| crystal | space group | functional | result | measured |
|---|---|---|---|---|
| MoVRbO6 | Pnma | r2SCAN | area-weighted mean surface energy from the Wulff construction 0.25 J/m2; relative area of the most exposed facet family in the Wulff construction 69 %; ECS flatness 1.39; ΔE_f (5 nm particle) -2.299 eV atom⁻¹ | - |
| KS4 | C2 | r2SCAN+rVV10 | area-weighted mean surface energy from the Wulff construction 0.17 J/m2; relative area of the most exposed facet family in the Wulff construction 36 %; ECS flatness 1.15; ΔE_f (5 nm particle) -0.435 eV atom⁻¹ | - |
| Ta4BC3 | Pm-3m | r2SCAN | area-weighted mean surface energy from the Wulff construction 1.71 J/m2; relative area of the most exposed facet family in the Wulff construction 100 %; ECS flatness 1; elongation of the equilibrium crystal shape 1; ΔE_f (5 nm particle) -0.528 eV atom⁻¹ | - |
| TaTlF6 | R-3 | r2SCAN | area-weighted mean surface energy from the Wulff construction 0.12 J/m2; relative area of the most exposed facet family in the Wulff construction 55 %; ECS flatness 1; elongation of the equilibrium crystal shape 1.05; sphericity (Wulff construction) 0.90; ΔE_f (5 nm particle) -3.193 eV atom⁻¹ | - |
| Ge | P6122 | r2SCAN+rVV10 | area-weighted mean surface energy from the Wulff construction 1.11 J/m2; relative area of the most exposed facet family in the Wulff construction 39 %; ECS flatness 1; elongation of the equilibrium crystal shape 1.15; sphericity (Wulff construction) 0.96; ΔE_f (5 nm particle) 0.271 eV atom⁻¹ | Ge (Fd-3m): surface energy 1.06 J/m² ({111} implied) |
| Sr7Sn10As12 | P2/m | PBEsol | area-weighted mean surface energy from the Wulff construction 0.40 J/m2; elongation of the equilibrium crystal shape 1.01; ΔE_f (5 nm particle) -0.530 eV atom⁻¹ | - |
| BaB2O4 | Pbcn | r2SCAN | area-weighted mean surface energy from the Wulff construction 0.45 J/m2; relative area of the most exposed facet family in the Wulff construction 41 %; ECS flatness 1.57; elongation of the equilibrium crystal shape 1.54; sphericity (Wulff construction) 0.82; ΔE_f (5 nm particle) -2.826 eV atom⁻¹ | - |
| Zr3N4 | P21/m | PBEsol | area-weighted mean surface energy from the Wulff construction 1.15 J/m2; relative area of the most exposed facet family in the Wulff construction 42 %; ECS flatness 1.53; elongation of the equilibrium crystal shape 1.02; sphericity (Wulff construction) 0.85; ΔE_f (5 nm particle) -1.501 eV atom⁻¹ | - |
| Zr5CTe3 | C2/m | r2SCAN | area-weighted mean surface energy from the Wulff construction 0.61 J/m2; relative area of the most exposed facet family in the Wulff construction 49 %; ECS flatness 1.47; elongation of the equilibrium crystal shape 1.83; sphericity (Wulff construction) 0.79; ΔE_f (5 nm particle) -0.735 eV atom⁻¹ | - |
| Ba4Ti2O9 | P4/mmm | r2SCAN+U+rVV10 | area-weighted mean surface energy from the Wulff construction 0.74 J/m2; relative area of the most exposed facet family in the Wulff construction 53 %; ECS flatness 2.05; elongation of the equilibrium crystal shape 1; sphericity (Wulff construction) 0.81; ΔE_f (5 nm particle) -3.011 eV atom⁻¹ | - |
| Cs2S2 | Pbam | r2SCAN+rVV10 | area-weighted mean surface energy from the Wulff construction 0.29 J/m2; relative area of the most exposed facet family in the Wulff construction 38 %; ECS flatness 1.09; elongation of the equilibrium crystal shape 1.11; sphericity (Wulff construction) 0.92; ΔE_f (5 nm particle) -1.080 eV atom⁻¹ | - |
| VTlTeO6 | P-31c | r2SCAN | area-weighted mean surface energy from the Wulff construction 0.27 J/m2; relative area of the most exposed facet family in the Wulff construction 52 %; ECS flatness 2.76; elongation of the equilibrium crystal shape 1; sphericity (Wulff construction) 0.79; ΔE_f (5 nm particle) -1.514 eV atom⁻¹ | - |
| Ca4In2Te5 | P-3m1 | r2SCAN | area-weighted mean surface energy from the Wulff construction 0.19 J/m2; relative area of the most exposed facet family in the Wulff construction 56 %; ECS flatness 3.1; elongation of the equilibrium crystal shape 1; sphericity (Wulff construction) 0.70; ΔE_f (5 nm particle) -1.374 eV atom⁻¹ | - |
| KHfTa16Bi2 | P4mm | r2SCAN+rVV10 | area-weighted mean surface energy from the Wulff construction 0.71 J/m2; relative area of the most exposed facet family in the Wulff construction 78 %; ECS flatness 6.55; elongation of the equilibrium crystal shape 1; sphericity (Wulff construction) 0.54; ΔE_f (5 nm particle) 0.162 eV atom⁻¹ | - |
| Mo6Zn3Rb2O16 | P-3m1 | r2SCAN | area-weighted mean surface energy from the Wulff construction 0.60 J/m2; relative area of the most exposed facet family in the Wulff construction 56 %; elongation of the equilibrium crystal shape 1 | - |
| LiTaO2 | R-3m | r2SCAN | area-weighted mean surface energy from the Wulff construction 1.70 J/m2; relative area of the most exposed facet family in the Wulff construction 39 %; ECS flatness 1.6; elongation of the equilibrium crystal shape 1; sphericity (Wulff construction) 0.89; ΔE_f (5 nm particle) -2.426 eV atom⁻¹ | - |
| MnCs2Se2 | P2/m | r2SCAN+rVV10 | area-weighted mean surface energy from the Wulff construction 0.19 J/m2; relative area of the most exposed facet family in the Wulff construction 31 %; ECS flatness 1.02 | - |
| bcc Pt | - | r2SCAN | area-weighted mean surface energy from the Wulff construction 1.55 J/m2; ECS flatness 1; elongation of the equilibrium crystal shape 1; sphericity (Wulff construction) 0.97; ΔE_f (5 nm particle) 0.281 eV atom⁻¹ | Pt (Fm-3m): mean surface energy 2.28 J/m² (at the melting point) |
| CsIr3O6 | P-31m | r2SCAN | area-weighted mean surface energy from the Wulff construction 0.56 J/m2; ECS flatness 2.94; elongation of the equilibrium crystal shape 1; sphericity (Wulff construction) 0.78; ΔE_f (5 nm particle) -0.850 eV atom⁻¹ | - |
| Na5Al32Ge4 | P-4m2 | r2SCAN+rVV10 | area-weighted mean surface energy from the Wulff construction 0.56 J/m2; relative area of the most exposed facet family in the Wulff construction 62 %; ECS flatness 3.13; elongation of the equilibrium crystal shape 1; sphericity (Wulff construction) 0.73; ΔE_f (5 nm particle) 0.063 eV atom⁻¹ | - |
| MnSiAsSe | I4/m | r2SCAN | area-weighted mean surface energy from the Wulff construction 0.34 J/m2; relative area of the most exposed facet family in the Wulff construction 62 %; ECS flatness 1; elongation of the equilibrium crystal shape 1.58; sphericity (Wulff construction) 0.88; ΔE_f (5 nm particle) -0.195 eV atom⁻¹ | - |
| Zr16Y5N24 | P-3m1 | r2SCAN | area-weighted mean surface energy from the Wulff construction 1.10 J/m2; relative area of the most exposed facet family in the Wulff construction 39 %; ECS flatness 2.24; elongation of the equilibrium crystal shape 1; sphericity (Wulff construction) 0.78; ΔE_f (5 nm particle) -1.694 eV atom⁻¹ | - |
| Zn13K2Se14 | P-4m2 | r2SCAN+rVV10 | area-weighted mean surface energy from the Wulff construction 0.37 J/m2; relative area of the most exposed facet family in the Wulff construction 53 %; ECS flatness 2.4; elongation of the equilibrium crystal shape 1; sphericity (Wulff construction) 0.75; ΔE_f (5 nm particle) -0.778 eV atom⁻¹ | - |
| Au2Zr2Sc | I4/mmm | r2SCAN | area-weighted mean surface energy from the Wulff construction 1.49 J/m2; ECS flatness 1.09; elongation of the equilibrium crystal shape 1; sphericity (Wulff construction) 0.96; ΔE_f (5 nm particle) -0.360 eV atom⁻¹ | - |